Calculated properties

| Compound | Case | Theory | Remark | Result |
|---|---|---|---|---|
| amorphous InGaZnO4 | In atom (neighbours O at 2.04, 2.06, 2.06 and 2.09 Å; nearest metal In at 2.97 Å; 2.52 Å from the defect) at an O vacancy (charge +2; the missing O was bonded to 2 In and 1 Ga; nearest metals Ga at 2.1 Å, In at 2.5 Å, In at 2.5 Å, Ga at 2.6 Å and Ga at 3.3 Å) | LAK on r2SCAN geometries | such values missed their lab check, which had only other elements; a learned potential made the glass | ¹¹⁵In NQCC (C_Q) -227 MHz; quadrupole asymmetry parameter η 0.51 |
| amorphous In-Zn oxide (In:Zn = 2:1) | In atom (bonded to 6 O; 3.96 Å from the defect) at interstitial H (charge +1; as a hydroxyl; nearest metals In at 2.6 Å, Zn at 2.6 Å, In at 2.7 Å, In at 3.1 Å and In at 3.2 Å) | HSE06 on r2SCAN geometries | such values missed their lab check, which had only other elements; a learned potential made the glass; includes a lasting rearrangement of the glass | ¹¹⁵In NQCC (C_Q) -252 MHz |